Be substituting for Al in GaAlNAs (P3m1) (under -1% of biaxial strain in the (0001) plane (on the ordered crystal's own axes), 1 in 9) was studied in revTPSS, where its density of states within about 0.4 eV of the Fermi level equals 0.140 states/eV per atom.
The (001) facet of baddeleyite-type hafnium oxide (10.3 Å film) was studied in MS2, where its electron affinity equals 3.31 eV. When HfO2 (phase not stated) is measured, the electron affinity is 2.7 eV.
Within PET-OMat-S+D3(BJ) (machine-learned potential), an Y-for-La substitution in hexagonal lanthanum oxide (P-3m1) (1 in 12) is found to have a substitution energy of -0.10 eV.
Within GGA-PBEsol, the (11-20) facet of C2PTa (R3m) (12.1 Å film) is found to have a distance between the film's outermost nuclei of 10.82 Å.
AlAs6Ga3In2 (Cm) was studied in GGA-PBEsol (remark: doubtful: the gap is so narrow that the bands may be crossed or inverted), where its calculated band gap equals 0.09 eV.
Cs2Os4O11N (P1) (close pair) was studied in PET-MAD-S 1.6 (machine-learned potential) (remark: doubtful), where its interaction energy of the pair (negative for attraction) equals 0.075 eV.
Within r2SCAN+rVV10, a two-dimensional (2D) nanosheet of ordered W0.5Mo0.5O3 (Pmn2_1) (2 layers) is found to have an electron affinity of 7.73 eV.
The (110) surface of Ba2AgSb (Fm-3m) (5.8 Å film) was studied in PW91, where its calculated band gap equals 0.00 eV.
A two-dimensional (2D) nanosheet of BiSSe2Y (R3m) (2 layers) was studied in HSE06@PBE (remark: doubtful), where its ionization potential equals 5.13 eV.
wurtzite indium phosphide (P6_3mc) was studied in r²SCAN (remark: doubtful: it includes the strain energy of another functional's geometry), where its energy of formation equals -0.36 eV per atom. Measurements on InP (F-43m) find a formation enthalpy of -88.7 kJ/mol (298 K).
Within optB88-vdW, the (001) facet of RhRu2 (Cmcm) (10.7 Å film) is found to have a calculated band gap of 0.00 eV.
Within GGA-PBE, neutral Ge on the Mg site (site 1 of 2) in GeMg2O6Ti (R3) (40-atom cell) is found to have a calculated widest gap near the Fermi level of 1.861 eV and a calculated gap between filled and empty levels of 1.245 eV.
The (010) surface of Mg4CdO5 (Immm) (4.4 Å film) was studied in GGA-PBEsol, where its surface energy equals 0.82 J/m².
The (110) facet of rocksalt lead telluride (Fm-3m) (6.8 Å film) was studied in GGA-PBEsol, where its work function equals 4.48 eV. In the lab, PbTe (cubic, Fm-3m) shows a work function of 5 eV (298 K).
Within PBEsol+D3(BJ), a Cl-for-S substitution in rocksalt strontium sulfide (Fm-3m) (1 in 16) (remark: doubtful) is found to have a net spin moment of the cell of 0.180 μB and a largest spin moment on one atom of 0.004 μB.
Within r2SCAN+D3(BJ)-ATM, a P-for-C substitution (site 1 of 6) in C2SiTa (P3m1) (1 in 24) is found to have a density of states within about 0.4 eV of the Fermi level of 0.140 states/eV per atom.